aluminum nitride, Ge_Al–Ti_Al complex, charge +1, spin 1/2, about Cs symmetry, nucleus: Al with 4 N at 1.85 to 1.94 Å, 3.19 Å from the atom with the most spin, mean of 2 alike
functional: DD-PBE0 on HSE06 geometries
remark: the isotropic part lacks core polarization
²⁷Al isotropic hyperfine coupling constant: 4.74 MHz
axial part b of the aluminum-27 hyperfine interaction (A∥ = A_iso + 2b): 0.60 MHz

alpha-alumina [R-3c], Ta_Al, charge 0, spin 1, about C3 symmetry, nucleus: Al with 6 O at 1.81 to 1.99 Å, 3.25 Å from the atom with the most spin, mean of 3 alike
functional: DD-PBE0 on HSE06 geometries
remark: the isotropic part lacks core polarization
²⁷Al isotropic hyperfine coupling constant: 8.60 MHz
axial part b of the aluminum-27 hyperfine interaction (A∥ = A_iso + 2b): 0.65 MHz